formula & system & theory & remark & result \\
\hline
Ti⁺ + NH3 + 2e⁻ product channel in the electron ionization of gas-phase Ti(NH3) & - & CCSD(T)//ωB97X-D3(BJ) & not checked against measurements & 0 K thermochemical limit for the reaction 7.71 eV \\
fluorinated (-111) facet of m-ZrO2 carrying 18.0 F per square nanometre & reaction Zr(NMe2)4* → Zr vacancy + Zr(NMe2)4(g) at a top Zr atom (originally bonded to already come out onto the surface, 6.4 Å from its site, and has 6 F), on a reconstructed surface, cell area 1.33 nm² & RPBE//r²SCAN+rVV10 & not checked against measurements; a state may be metastable; includes a rearrangement of the surface; the surface has many rebuilt forms, and lower ones may exist; the surface is metastable, as it has a lower form & energy required for desorption of the etch product -0.79 eV \\
otherwise clean Si(001)-2×1 & band of the Si-Cl stretch of Cl bonded to Si (mixed with the motion of the slab's own bonds; one mode per cell) at the reacting site before the step Cl* + H* → HCl(g) (at the two atoms of one dimer (Si-Cl and Si-H)), 2.4 nm² cell & r²SCAN+rVV10 & not checked against measurements; this method's intensities are noisy on Si and Ge, and weak ones by twofold or more & IR intensity per cell with the field normal to the surface 24 km/mol \\
uncovered (111) face of copper & F atom (bonded to Mo; F-Mo 1.86 Å) of intact adsorbed MoF6, at a coverage of 1.14/nm² & r²SCAN on r²SCAN+rVV10 geometries & - & Bader effective charge of fluorine in the ground state -0.58 e \\